Formula & Space group & Method & Result \\
\hline
platinum germanide Pt$_2$Ge & I4/mmm & PBEsol + spin-orbit coupling & plasma energy (a) 5.6 eV; plasma energy (c) 8.2 eV \\
yttrium rhodium germanide YRh$_4$Ge$_6$ & I$\bar{4}$2m & DFT (r2SCAN) & plasma energy (a) 3.5 eV; plasma energy (c) 1.4 eV \\
yttrium rhodium boride YRh$_3$B$_2$ & P6/mmm & DFT (r2SCAN) & plasma energy 4.9 eV; root mean square Fermi speed 0.58 ×10⁶ m/s; states of both spins at Fermi level 0.36 per eV per atom; electron phonon coupling lambda 0.72; transport electron phonon coupling 0.79; phonon energy below which half of the transport coupling lies 11 meV \\
yttrium zinc telluride Y$_4$ZnTe$_3$ & Cmmm & PBEsol + spin-orbit coupling & plasma energy 2.5 eV; root mean square Fermi speed 0.42 ×10⁶ m/s; states of both spins at Fermi level 0.38 per eV per atom; electron phonon coupling lambda 0.22; transport electron phonon coupling 0.23; phonon energy below which half of the transport coupling lies 14 meV \\